Simulation summary

Within GGA-PBEsol, Zr$_\text{La}$ in rhombohedral perovskite LaAlO$_{3}$ (1 in 8) is found to have an a of 5.338 angstrom, a c lattice constant of 13.08 angstrom, an average distance from the impurity site to the 12 nearest atoms of 2.606 angstrom and a volume change per atom of -0.311 %.